Simulation summary

Within AM05, Al3PAs2 (space group No. 156) (on the lattice of Ga3PAs2) is found to have a mean electron mass of 0.32 electron masses. Within DFT-LDA, AlB3N2As2 (space group No. 25) (at 4 GPa) (remark: doubtful: the gap is so narrow that the bands may be inverted) is found to have a mean electron mass of 0.40 electron masses. Ga2PAs (space group P3m1) was studied in GLLB-SC, where its mean electron mass equals 0.11 electron masses. Within r2SCAN+D3(BJ), ordered AlSe0.75S0.25 (space group No. 156) is found to have a mean electron mass of 0.74 electron masses. YInN2 (space group No. 166) was studied in GGA-PBEsol, where its mean electron mass equals 0.18 electron masses. Sc2BiAlO6 (space group No. 146) was studied in r²SCAN, where its mean electron mass equals 0.78 electron masses. MgSn3O4 (space group No. 99) was studied in r2SCAN+rVV10, where its mean electron mass equals 0.48 electron masses. ordered Ga0.5Al0.5P (space group No. 160) (+1.2% shear strain between [0001] and [1-100]) was studied in GGA-PBEsol (remark: doubtful), where its mean electron mass equals 0.26 electron masses. Within GGA-PBEsol, Na2NbBiO6 (space group No. 148) is found to have a mean electron mass of 0.50 electron masses. Within GGA-PBE, strontianite (SrCO3) (space group Pnma) (on the lattice of CaCO3) is found to have a mean electron mass of 1.11 electron masses. Within DFT-LDA, ordered Ga0.6Al0.4N (space group No. 119) is found to have a mean electron mass of 0.24 electron masses. CdSnO2 (space group No. 129) was studied in r2SCAN+D3(BJ), where its mean electron mass equals 0.46 electron masses.